crystal & symmetry & case & theory & volume per atom [A^3/atom] \\
\hline
molybdenum tungsten sulfide Mo$_{3}$WS$_{8}$ & Imm2, orthorhombic & +0.5% strain applied along the [100] axis & PET-OMat-S+D3(BJ) (machine-learned potential) & 18 \\